Calculated properties

Compound; Symmetry; Method; G [GPa]; Young's modulus [GPa]
VBeC; P4/nmm; DFT-PBE; 181; 439